{"formula": "Sr4GeN4", "sg": "P2_1/c, no. 14", "xc": "DFT (r2SCAN)", "density [g/cm³]": 4.83, "energy above competing phases [meV/atom]": -7, "cohesive energy [eV/atom]": 4.14}
{"formula": "GaSmSb2", "sg": "C222_1, no. 20", "xc": "DFT (r2SCAN)", "density [g/cm³]": 7.33, "energy above competing phases [meV/atom]": 84, "states at Fermi level [per eV per atom]": 0.21, "expt.": "density 7.467 g/cm³ (orthorhombic, single crystal, calculated from lattice parameters, X-ray)"}
{"formula": "NiAs-type SnCu", "xc": "DFT (r2SCAN)", "density [g/cm³]": 8.14, "energy above competing phases [meV/atom]": 11, "cohesive energy [eV/atom]": 3.57, "states at Fermi level [per eV per atom]": 0.31}
{"formula": "monoclinic Pt3Si", "xc": "DFT (r2SCAN)", "density [g/cm³]": 17.10, "energy above competing phases [meV/atom]": 72, "cohesive energy [eV/atom]": 5.94, "states at Fermi level [per eV per atom]": 0.16, "expt.": "density 17.56 g/cm³ (α, low-temperature, GePt3 type)"}
{"formula": "WLu2O6", "sg": "P2_12_12_1, no. 19", "xc": "DFT (r2SCAN)", "density [g/cm³]": 9.34, "energy above competing phases [meV/atom]": 25, "cohesive energy [eV/atom]": 7.00}
{"formula": "Ruddlesden-Popper Fe2Sr3O6", "xc": "DFT (r2SCAN)", "density [g/cm³]": 5.18, "energy above competing phases [meV/atom]": -25, "cohesive energy [eV/atom]": 5.41}
{"formula": "AuMn", "sg": "P4/mmm, no. 123", "xc": "DFT (r2SCAN)", "density [g/cm³]": 12.69, "energy above competing phases [meV/atom]": -12, "cohesive energy [eV/atom]": 3.66, "states at Fermi level [per eV per atom]": 0.34}
{"formula": "ZrCuKS3", "sg": "Cmcm, no. 63", "xc": "DFT (r2SCAN)", "density [g/cm³]": 3.71, "cohesive energy [eV/atom]": 4.71}